First-principles data

Q: What does TM give for the Mg-Nb compound Mg₃Nb₂ [R3̄m, rhombohedral]?
A: The volume is 19.4 Å^3/atom.

Task: estimate the PBEsol result for BaSr2CaSe4 [P2/m].
Answer: εs 13.4